Calculated properties

* tetragonal BaMn<sub>2</sub>Bi<sub>2</sub> (space group #139): HSE06 calculated least direct gap 0.90 eV
* rhombohedral ruthenium trioxide (RuO<sub>3</sub>) (space group #167): r²SCAN (remark: the magnetic order is undecided) largest atomic moment 0.58 μB, magnetisation 0.00 T, size of the spin polarisation at Fermi level 0.00 %, lead of parallel spins over the best other order -1.3 meV per magnetic atom
* Y2ThNi2 (space group C2/m), interstitial H: r²SCAN binding energy of one added H atom 0.83 eV, volume that one added H atom takes up 4.5 Å³, change of the cell's net moment with one H atom added 0.73 μB
* triclinic NaSr<sub>39</sub>Cu<sub>15</sub>ThO<sub>64</sub> (space group #1): r²SCAN+U density 5.49 g/cm³
* trigonal RbRu<sub>2</sub>O<sub>6</sub> (space group #162): r²SCAN (remark: the magnetic order is undecided) net magnetic moment 0.0 μB per atom
* hexagonal TmAgSi (space group #189): r²SCAN bulk modulus 101 GPa
* rhombohedral Pt<sub>2</sub>Ga<sub>3</sub> (space group #166): r²SCAN+rVV10 net magnetic moment 0.0 μB per atom
* rhombohedral LiMg<sub>3</sub>AlTeSe<sub>4</sub> (space group #166): HSE06 calculated band gap 1.6 eV
* trigonal BiRhTe (space group #156): r²SCAN+D4 volume 25 Å³ per atom
* Ba2SnO3 (space group P21/c): r²SCAN volume 21 Å³ per atom
* Hf3CoCu3Si2 (space group P-62m), face: (0 0 1): a learned potential, on slabs that it relaxed and DFT didn't mean surface energy of the equilibrium shape, from slabs that a learned potential relaxed and DFT didn't 2.25 J/m², share of the equilibrium shape on its main form of face, from slabs that a learned potential relaxed and DFT didn't 49 %, flatness of the equilibrium shape, from slabs that a learned potential relaxed and DFT didn't 1, elongation of the equilibrium shape, from slabs that a learned potential relaxed and DFT didn't 1.06, sphericity of the equilibrium shape, from slabs that a learned potential relaxed and DFT didn't 0.96, share of the equilibrium shape on {001}, from slabs that a learned potential relaxed and DFT didn't 2 %
* orthorhombic CsMgWN<sub>3</sub> (space group #20): r²SCAN density 4.62 g/cm³, energy above competing phases 421 meV/atom, cohesive energy 4.55 eV/atom